First-principles data

According to r2SCAN+rVV10, monoclinic (P21/c) HfO2 with Al on 12.5% of the cation sites and compensating vacancies on 3.12% of the O sites, with the dopants filling adjacent cation planes in turn, normal to the polar phase's c axis (stress-free, Hf28Al4O62 cell) has an average AIM (Bader) charge of Al of 2.59 e, an average AIM (Bader) charge of Hf of 2.72 e and an average AIM (Bader) charge of O of -1.40 e. According to r2SCAN+rVV10, the reaction PH3(g) → PH2* + H* (dissociative adsorption) at the two atoms of one dimer (bare Si and bare Si) on adsorbate-free Si(001)-2×1 with one Sb atom on the nearest crystallographically similar top site not bonded to the site (slab model with a 2.36 nm² lateral cell) has a R(P-Si) in the transition-state geometry, new bond of 2.28 Å, a R(H-Si) in the transition-state geometry, new bond of 2.08 Å, a d(P–H) at the TS (bond cleaved) of 1.56 Å and a lower bound on ν_imag at the transition state of 896 1/cm. At the vdW-DF2 level, N2 on clean NiAl(110) (molecular adsorbate, areal density 1.08 nm⁻²) (remark: the same calculation in r2SCAN+rVV10 missed its lab check) shows an adsorption energy, negative when adsorption is favourable of 0.09 eV. At the optB88-vdW//rev-vdW-DF2 level, WOCl4 in #79 (remark: not checked against measurements; has imaginary modes) shows a harmonic enthalpy of formation at 298 K from solid W, O2 gas at 1 bar and Cl2 gas at 1 bar of -1.432 eV per atom. At the rev-vdW-DF2 level, the reaction NiCp(NO)* → Ni(NO)* + (Cp)* on Ni/Si-terminated NiSi(111) (remark: this method puts whole depositions too far uphill) shows a surface reaction energy ΔE, each adsorbate in its own cell of -0.54 eV. According to r2SCAN+rVV10//rev-vdW-DF2, the dissociation of adsorbed Al(N(CH3)2)2F into adsorbed Al(N(CH3)2)F and N(CH3)2 on Al/Co-terminated CoAl(110) (remark: the same calculation in rev-vdW-DF2 missed its lab check; the barrier may be far too high, as the path may not begin at the reactant's lowest pose; the slab's lower magnetic state isn't used) has a forward barrier Ea,fwd, referenced to the adsorbed reactant of 0.24 eV and a transition-state energy relative to the gas-phase reactant of -2.46 eV. According to r2SCAN-D4/SMD//B3LYP-D4, the aqueous cleavage of the Si-N bond of SiF-NH at a corner of the cage Si4(NH)6, whose other corners bear H (a cluster model of silicon nitride) by acid hydrolysis with H3O⁺ (3 added explicit waters, c(etchant) = 1 mol/L, along the associative path) (remark: this method missed its lab check; ωB97M-V's Si-N barriers are far below those from measured etch rates) has a free energy of activation ΔG_act (25 °C, max. rise from reactants or any prior minimum) of 13.2 kJ mol⁻¹ and a log10 of the per-bond transition state theory rate in s⁻¹ at 25 °C in 1 M etchant of 10.5. According to r²SCAN, an O atom (bonded to 1 In and 2 Ga at 1.89 to 2.13 Å) in amorphous InGaZnO_x (In/Ga/Zn molar ratio 1/2/1) (defect-free, melt-quenched sample 4) (remark: such values missed their lab check; a learned potential made the glass) has a ¹⁷O quadrupolar coupling constant C_Q of 5.76 MHz and an asymmetry parameter of the nuclear quadrupole interaction of 0.33. At the r2SCAN+rVV10 level, (2×1)-reconstructed Si(100) carrying one H on every dimer atom and 3.4 adsorbed HCl/nm² (periodic surface cell, 1.18 nm² in area) (remark: a rebuilt layer, which a real surface needn't reach) shows a mean Bader charge before modification of surface Si bonded to 1 H of the added atoms of 0.51 e, a ⟨q_Bader⟩ after modification, surface Si coordinated by 1 added H of 1.21 e, an avg. Si-Si back bond length, surface before modification, intact bonds, surface Si with 1 added H of 2.358 Å and a dbb(Si–Si), mean over intact back bonds, after modification, surface Si bonded to 1 added H of 2.335 Å. At the DLPNO-CCSD(T)/CBS//B3LYP-D4 plus ωB97M-V/SMD solvation level, the B(OH)2-OSi(OH)3 + HF + H3O⁺ reaction in water (B-O cleavage, borosilicate glass cluster model) (3 more waters included explicitly, 1 mol dm⁻³ etchant with its components already associated, proceeds associatively) (remark: this method missed its lab check) shows a free energy of activation ΔG_act (25 °C, max. rise from reactants or any prior minimum) of 54.0 kJ mol⁻¹ and a common logarithm of the transition-state theory (TST) rate per bond per second with 1 molar pre-associated etchant at 25 °C of 3.3. According to DD-PBE0, H_i in a-In-Ga-Zn-O (In:Ga:Zn = 1:1:4) (mean value over the sites) (remark: a learned potential made the glass; leaves out levels buried in the valence band, so may be too shallow) has an occupied H single-particle level referenced to the conduction band edge, charge -1 of -2.87 eV. According to RPBE ΔSCF on r2SCAN+rVV10 geometries, an N atom (bonded to 2 C and Si) of intact adsorbed SiMe2(NMe2)2 on TiSi2(001) (Strukturbericht C54, clean surface) (adsorbate coverage of 0.64 per nm²) (remark: its lab check passed, but had no case like this; the thin slab distorts; the surface is metastable, as it has a lower form; the hole is probably overscreened in this small cell) has an EB(N 1s) (EF = 0, calibrated to one experimental line) of 399.52 eV. According to HSE, the O–H complex (O(i)–H(i)) in ordered Hf0.5Zr0.5O2 in #7 (polar orthorhombic phase, Hf and Zr in alternate (001) planes, charge 0, spin 1/2, about C1 symmetry, nucleus: O with 1 O at 2.05 Å, 2 Zr at 2.10 to 2.16 Å and 1 Hf at 2.20 Å, 2.05 Å from the atom with the most spin) (remark: this charge is never the stable one) has a principal component of A(¹⁷O) with the smallest absolute value of 2.84 MHz, a ¹⁷O principal hyperfine coupling constant (middle by magnitude) of 3.35 MHz, a largest-magnitude principal value of the ¹⁷O hyperfine tensor of -199 MHz and a core-polarization contribution to the ¹⁷O isotropic hyperfine coupling constant of 58.2 MHz. According to r2SCAN on r2SCAN+rVV10 geometries, an unsupported (211) nanosheet comprising 4 cationic layers of antipolar Pbca-HfO2 (bare slab, Miller indices for a 10.0 × 5.2 × 5.0 Å cell) (remark: not checked against measurements) has a specific surface energy (mean of both faces) of 1.4 J m⁻², an excess energy over the monoclinic bulk crystal (space group P21/c) of 524.6 meV per cation, an E_rel of the parent crystal (reference: bulk monoclinic P21/c) of 44.1 meV per cation and an absolute electrostatic potential energy difference between the vacuum regions on either side of the slab of 0.00 eV. At the r2SCAN + transition-state theory level, hydrogen interstitial in a-InGaZnO4 (number of atoms: 168, sample index: 3) (remark: a learned potential made the glass; the activation energy is too high, to judge by measurements) shows an Arrhenius activation energy of the defect diffusivity (q = +1, 100–400 °C) of 1.33 eV and a log D0 (base 10, D0 in cm²/s) from the Arrhenius relation D = D0 exp(-Ea/kT), q = +1, 100 to 400 °C of -1.5. At the RPBE-D3//r2SCAN+rVV10 level, atomic N adsorbed on β-Si3N4(0001) with 6.0 F and 6.0 NH per nm² (0.67 adsorbates per nm²) (remark: not checked against measurements; a bond of the surface opens) shows an adsorption energy, negative when adsorption is favourable of -1.48 eV and an E(adsorbate/surface) − E(surface) − ½E(N2) of 3.58 eV. At the transition-state theory on optB88-vdW//r2SCAN+rVV10 level, the reaction H2 → H* + H* on Rh(111) (clean surface) (0.99 nm² periodic slab, gas held at 10 Pa) (remark: r2SCAN+rVV10 missed its lab check on barriers; its electronic state is in doubt; no saddle was found; r2SCAN+rVV10's magnetism here may be an artefact) shows a base-10 logarithm of the reactive sticking coefficient, 250 °C of 0.0. According to HSE, tetragonal (P42/nmc) ZrO2 with N on 3.12% of the anion sites and F on 3.12% of the anion sites (variable-cell relaxation to zero stress, Zr32O60N2F2 supercell) (remark: the same calculation in r2SCAN+rVV10 missed its lab check) has an average low-frequency dielectric constant at constant strain of 57.7, an ε_min^S (static, smallest principal value) of 19.3, a second-largest principal static permittivity at constant strain of 67.8 and a maximum principal static dielectric constant, strain-clamped of 86.1. At the r2SCAN+rVV10 level, Co(CO)3(NO) adsorbate on dimerized Si0.5Ge0.5(100), 2×1 reconstruction, every dimer atom carrying exactly one H (molecular adsorbate, areal density 0.82 nm⁻²) (remark: one random arrangement of the alloy) shows a net atoms-in-molecules (Bader) charge on the adsorbate of -0.04 e and a ΔE_vac on adsorption of -0.12 eV. According to HSE06 + one-dimensional multiphonon theory, Tc on Ga's site in CuAu-I ordered InGaAs2 in P-4m2 (net spin 1 μB at charge +1 and 0 μB at charge 0) (remark: other routes probably dominate; such values missed their lab check badly, and real capture can be far faster) has an electron capture cross section by direct multiphonon emission at room temperature for the defect in charge state +1 of 1.2e-24 cm², an electron capture cross section by direct multiphonon emission at 450 K for the defect in charge state +1 of 5.7e-24 cm², a Cn (300 K, direct multiphonon capture, defect charge q = +1 before capture) of 7.3e-17 cm³/s, a hole-capture cross section of the 0 charge state at room temperature, direct multiphonon process of 5.6e-19 cm², a hole-capture cross section of the 0 charge state at 150 K, direct multiphonon process of 1.8e-19 cm² and a hole-capture cross section of the 0 charge state at 450 K, direct multiphonon process of 1.1e-18 cm². According to RPBE//r2SCAN+rVV10, the reaction BH3(g) → BH2* + H* (dissociative adsorption) at the two atoms of one dimer (bare Si and bare Si) on bare Si0.75Ge0.25(001)-2×1 surface, epitaxially strained to silicon (−1.0%) (slab model with a 2.36 nm² lateral cell) (remark: r2SCAN+rVV10 missed its lab check on barriers; one random arrangement of the alloy) has a surface reaction barrier from the adsorbed reactant, E_act of 0.09 eV, a transition state energy with respect to the isolated reactants of -1.51 eV and a reverse activation barrier Ea(rev) of 0.04 eV. At the PBE0-D3(BJ)/SMD//B3LYP-D4 level, the aqueous cleavage of the Si-O bond of Si(OSiH3)F2-OSiH3 (a cluster model of SiO2) by water (helped by F⁻) (3 further explicit waters, etchant at 1 mol/L, associative path) (remark: this method missed its lab check; the change with temperature is unreliable) shows a log10 of the per-bond transition state theory rate in s⁻¹ at 80 °C in 1 M etchant of 4.0. According to r2SCAN-D4//ωB97X-D3(BJ), the gas-phase dissociative electron attachment e⁻ + Co(CO)(NO)(SMe2) → Co(CO)(SMe2) + NO⁻ (remark: not checked against measurements) has a minimum energy thermochemically required for the reaction at 0 K of 2.20 eV. At the PBEsol + a wind-force scattering model level, the vacancy-mediated Al self-diffusion jump in CaAl4 in #139 (4d → 4e migration path between Al sites, jump distance 2.65 Å, fractional jump vector (0, 0.5, 0.14)) (remark: the same calculation in r2SCAN missed its lab check; the scattering model may not suit this case) shows a wind effective charge–resistivity product K for current along the hop direction (negative if the atom is pushed with the electrons) of -88 μΩ·cm.